Computed values

crystal	symmetry	case	theory	result
trigonal MoHfCN	P3m1, #156	-	LDA	atomic volume 10.7 Å^3/atom
trigonal ZrHfN2	P-3m1, #164	-	LDA	DOS within ~0.4 eV of EF 0.253 states/eV per atom
orthorhombic B3Sb2As(100) surface	Imm2, #44	3.6 Å slab	r2SCAN	IP 5.22 eV
orthorhombic molybdenum tetraboride(110) surface	Immm, #71	10.2 Å slab	rev-vdW-DF2	DOS within ~0.2 eV of EF 0.248 states/eV per atom
hexagonal WNbSe4	P-6m2, #187	neutral Nb vacancy, 54-atom simulation cell	r²SCAN+D3(BJ)	DOS within ~0.4 eV of EF 0.318 states/eV per atom
tetragonal NbRuSr2O6	I4/m, #87	neutral O vacancy (6-fold site), 30-atom simulation cell	PBEsol	mean radial displacement of the defect's first coordination shell (positive outward) -0.084 Å; maximum host-atom displacement Δr_max 0.199 Å
NbMoSi4	Cmmm	(100) surface, 9.2 Å film	PBE	work function Φ 4.11 eV
monoclinic Bi3Cs4Cl3	Cm, #8	-	MACE-MPA-0 (machine-learned potential)	highest Gamma-point phonon wavenumber of the calculated cell 150.1 cm^-1
Ta2O5	Cmmm	(010) surface, 19.5 Å film	BLYP	IP 5.13 eV
rhombohedral B2NP(11-20) surface	R3m, #160	8.7 Å slab	HSE06@PBE	calculated direct gap Eg,dir 1.864 eV
cubic aluminum nitride(110) surface	F-43m, #216	10.9 Å slab	MACE-MPA-0+D3(BJ) (machine-learned potential)	surface energy 2.65 J/m^2
tetragonal NiCoBaAs2(100) surface	I-4m2, #119	5.9 Å slab	PBEsol	calculated band gap 0.00 eV